SnCa3Se4 in Pm-3m | r2SCAN+rVV10 | incompressibility 55 GPa